* BaSe3 (space group Pc), neutral Ba vacancy, 32-atom cell, Se-rich: r2SCAN meta-GGA (remark: doubtful: it relaxed to a cell whose proportions differ from the given one's by over 8%) defect formation energy 1.59 eV
* BaPtZn$_{3}$ (space group I4mm): DFT (PBEsol) unit cell dimension a 4.399 Å, unit cell dimension c 10.66 Å, theoretical density 8.506 g/cc, mean nearest-neighbour distance 2.722 Å, min. internuclear distance 2.548 Å
* layered hexagonal MgMoN$_{2}$, $\mathrm{In_{Mo}}$, substituted fraction x = 1/8: MS2 calculated E$_{LUMO}$ − E$_{HOMO}$ 0.000 eV
* ordered Mn$_{2}$CoSi$_{0.25}$Ge$_{0.75}$ (space group P$\bar{4}$3m): r2SCAN meta-GGA enthalpy of formation -0.11 eV per atom
* CuMn$_{5}$S$_{8}$ (space group F$\bar{4}$3m), neutral $\mathrm{Cu_{i}}$, supercell of 28 atoms: HISS (remark: doubtful: the run may have ended in a false, metastable or unconverged electronic or spin state) net magnetic moment of the simulation cell (spin only) 19 μ_B
* PuOBr (space group P4/nmm): DFT (PBEsol) max. atomic spin moment m$_{s}$ 4.271 μ_B
* Ni3CuAl6 (space group P3m1), Zn substituting for Cu, 1 in 4: DFT (PBEsol) mean density of states in a window of roughly ±0.4 eV centred on E$_{F}$ 0.222 states/eV per atom
* Pt3Ge (space group I4/mcm): PET-OMat-S (machine-learned potential) cell volume per atom 15.6 Å^3/atom
* Pb$_{2}$CdSnSe$_{4}$(11$\bar{2}$0) surface (space group R3m), film thickness 8.4 Å: r2SCAN meta-GGA surface energy 0.22 J/m2
* CaPd$_{2}$Sn(100) surface (space group Pmmn), film thickness 11.4 Å: DFT (PBEsol) work function Φ 3.64 eV
* Al$_{3}$As$_{2}$Sb (space group Pmn2$_{1}$), $\mathrm{Si_{Al}}$ (next to 4 As), substituted fraction x = 1/12: optB88-vdW (remark: doubtful: it includes the strain energy of another functional's geometry) substitution energy E$_{sub}$ 2.05 eV
* BaNi$_{2}$SnSb (space group P4/nmm), neutral $\mathrm{V_{Sb}}$, supercell of 30 atoms: GAM mean density of states in a window of roughly ±0.4 eV centred on E$_{F}$ 0.618 states/eV per atom
* GdBiO$_{4}$ (space group P2$_{1}$/c): r2SCAN meta-GGA compression modulus 129 GPa
* SrAg$_{2}$Te$_{2}$(11$\bar{2}$0) surface (space group P$\bar{3}$m1), film thickness 6.9 Å: HSE06 hybrid DFT surface energy 0.37 J/m2
* Ba4PbAt4 (space group C2/m), (110) surface, 9.6 Å film: HSE06 hybrid DFT surface energy 0.33 J/m2
* Au3TaSe4 (space group P-43m), neutral Au vacancy, 32-atom cell: r2SCAN meta-GGA average displacement of first-nearest-neighbor atoms away from the defect site -0.198 Å, maximum atomic displacement in the host lattice 0.198 Å
* Pt$_{4}$Pd$_{3}$ (space group Immm), neutral $\mathrm{V_{Pd}}$ (next to 2 Pd and 10 Pt), 35-atom host supercell, Pd-rich regime: DFT (PBEsol) defect formation energy 1.22 eV
* K$_{2}$BiSbS$_{2}$Se$_{2}$ (space group Cm): GW (G₀W₀@PBEsol) calculated bandgap energy 1.53 eV
* RhPd3Te6 (space group R3), Br substituting for Te (site 2 of 2), 1 in 18: PET-OMat-S (machine-learned potential) substitution energy E$_{sub}$ 0.04 eV
* Na2MgC2O6 (space group R-3), B substituting for C, 1 in 8: DFT-LDA (remark: doubtful: it includes the strain energy of another functional's geometry) substitution energy E$_{sub}$ -0.48 eV
* CaSnO$_{3}$(110) surface (space group Cmcm), film thickness 9.0 Å: HSE06 hybrid DFT mean nearest-neighbour distance 2.053 Å, film thickness (nucleus to nucleus) 7.856 Å, min. internuclear distance 1.942 Å
* tetragonal MnC4N6 (space group P42/mnm, no. 136), P substitutional on N (next to 1 C), on 1 of 24 sublattice sites: mBEEF (remark: not the ground state; doubtful: it includes the strain energy of another functional's geometry) substitution energy E$_{sub}$ 1.63 eV
* Mg$_{2}$NbPd$_{3}$ (space group P4/mmm): r²SCAN+D3(BJ)-ATM calculated bandgap energy 0.00 eV
* WRh$_{3}$ (space group P6$_{3}$/mmc), $\mathrm{Na_{W}}$, substituted fraction x = 1/6: HSE06 hybrid DFT mean density of states in a window of roughly ±0.4 eV centred on E$_{F}$ 0.518 states/eV per atom